Boltzmann equation in the hybrid HSE06 gives rhombohedral MnNiO2 [R-3m] (temperature: 300, grain: 20) a mean width of the phonons, as a share of their frequency, at 300 K by the Boltzmann equation in HSE06 of 2.78 % and a share of the lattice thermal conductivity that is tunnelling between modes at 300 K by the Boltzmann equation in HSE06 of 1.89 %.